Computed values

* TiPt$_3$Si$_6$ (space group P3m1), neutral v$_\text{Si}$ (site 5 of 6), simulation box of 30 atoms: r²SCAN mean outward shift of the defect site's first shell of neighbours 0.022 Å, largest shift of a host atom 0.051 Å
* NaAlPb2O6 (space group R3), neutral Na-on-Al antisite, 40-atom cell: r²SCAN theoretical widest gap near the Fermi level 0.528 eV, theoretical gap between filled and empty levels 0.461 eV